Simulation summary

According to HSE06 on r²SCAN geometries, an H atom (neighbours Zn at 1.81 Å (which has 4 O), Zn at 1.97 Å (4 O), Ga at 2.03 Å (5 O); nearest O at 2.54 and 2.55 Å) at interstitial H (charge -1; as H on metal; nearest metals Zn at 1.8 Å, Zn at 2.0 Å, Ga at 2.0 Å, Ga at 2.8 Å and Zn at 3.1 Å) in melt-quenched amorphous InGaZnO$_4$ (quench rate 3 K/ps) (remark: such values missed their lab check, which had only other elements; a learned potential made the glass; usually not the lowest form at this charge) has a quadrupolar coupling C_Q(²H) of 0.032 MHz and an EFG asymmetry parameter η of 0.58.